First-principles data

bare TiN(100) against amorphous SiO<sub>2</sub> terminated by 4.1 OH per nm², initial uptake of (2,4-dimethylpentadienyl)(ethylcyclopentadienyl)ruthenium after the inhibitor butanal (100 Pa; a full layer wherever it stays), precursor at 10 Pa; transition-state theory on optB88-vdW//r2SCAN+rVV10 (no better than guessing on published processes) (remark: r2SCAN+rVV10 missed its lab check on sticking probabilities; first steps on ideal surfaces, not a film's selectivity; one patch of a glass that a learned potential made; the slab has a lower form; this approach missed its lab check on selectivity; uptake on SiO2 is rough; uptake on TiN(100) may be too low); lg of the uptake rate on TiN(100) relative to that on SiO<sub>2</sub>, at 250 °C -53.4; lg of the uptake rate on TiN(100) relative to that on SiO<sub>2</sub>, at 350 °C -45.8